{"formula": "Ta3Ti2C5 (tantalum titanium carbide)", "sg": "R-3m", "xc": "PET-OMat-S (machine-learned potential)", "GH [GPa]": 182.0, "VRH-averaged elastic modulus E [GPa]": 450.6, "elastic stiffness coefficient c11 [GPa]": 523.9, "elastic stiffness coefficient c12 [GPa]": 163.3, "elastic stiffness coefficient c13 [GPa]": 179.0, "elastic stiffness coefficient c33 [GPa]": 490.1}
{"formula": "Zr2Co2Sn", "sg": "Cmmm", "xc": "PET-OMat-S (machine-learned potential)", "GH [GPa]": 44.53, "VRH-averaged elastic modulus E [GPa]": 118.2, "isotropic Poisson ratio (VRH)": 0.328, "polycrystalline P-wave velocity [km s⁻¹]": 4.694, "polycrystalline shear wave velocity [km s⁻¹]": 2.376, "Debye temperature from elastic constants [K]": 304.6}
{"formula": "MnFeCo6Ga4 intermetallic", "sg": "I4/mmm", "xc": "PET-OMat-S (machine-learned potential)", "GH [GPa]": 76.66, "VRH-averaged elastic modulus E [GPa]": 199.6, "maximum phonon frequency at Γ (simulation cell) [1/cm]": 289.3, "energy of mixing ΔE_mix (reference states: FeCo3Ga2 and MnCo3Ga2, both in space group P4/mmm) [meV/atom]": -2.694, "isotropic Poisson ratio (VRH)": 0.302, "polycrystalline P-wave velocity [km s⁻¹]": 5.584}
{"formula": "CaCuBi intermetallic", "sg": "Pnma", "xc": "SevenNet-0 (machine-learned potential)", "GH [GPa]": 14.77, "VRH-averaged elastic modulus E [GPa]": 39.86, "isotropic Poisson ratio (VRH)": 0.349, "polycrystalline P-wave velocity [km s⁻¹]": 2.997, "polycrystalline shear wave velocity [km s⁻¹]": 1.442, "Debye temperature from elastic constants [K]": 166.5}